Calculated properties

At the SevenNet-0 (machine-learned potential) level, the (010) surface of Ag$_3$SeF$_2$ in Immm (10.3 Å slab) shows an E$_{surf}$ of 0.22 J m⁻².
At the PBE0 level, yttrium scandium copper telluride (YScCu$_2$Te$_4$) in P2/m shows a theoretical widest DOS gap near the Fermi level E$_F$ of 1.436 eV and a theoretical electronic gap between occupied and empty levels of 1.436 eV.
At the MACE-MPA-0 (machine-learned potential) level, a Ti$_{Sc}$ center (12-fold site) in Sc$_3$Rh intermetallic in Pnma (sublattice concentration 1/24) shows an energy of substitution of 0.56 eV.
At the r2SCAN meta-GGA level, a neutral Bi$_{i}$ center in Mg$_4$Bi$_3$ intermetallic in I-43d (28-atom simulation cell) shows a largest host-atom relaxation distance of 2.218 Å.
At the GAM level, Sn substituting for Pb in La2Pd2Pb in P4/mbm (1 in 6) shows a mean density of states in a window of roughly ±0.4 eV centred on E$_F$ of 0.749 states/eV per atom.
At the PET-MAD-S 1.6 (machine-learned potential) level, Pb substituting for Ga (4-fold site) in Ba2Au4ZnGa3 in C222 (1 in 9) shows an energy of substitution of 0.33 eV.
According to PET-OMat-S (machine-learned potential), the (110) surface of nickel selenide (NiSe) in P4$_2$/mnm (9.1 Å slab) has an E$_{surf}$ of 1.02 J m⁻².
According to HSE06+D3(BJ), tin platinum sulfide (Sn$_4$PtS$_{10}$) in C2/m (remark: doubtful: differences from other cells or methods may come from unequal k-meshes, smearings or other settings) has a theoretical VBM–CBM gap of 2.17 eV.